VCo5Al4 (space group P4/mmm) by DFT (r2SCAN) → mean atoms-in-molecules (AIM) basin volume for V 9.5 Å3, mean atoms-in-molecules (AIM) basin volume for Co 17.0 Å3, mean atoms-in-molecules (AIM) basin volume for Al 5.3 Å3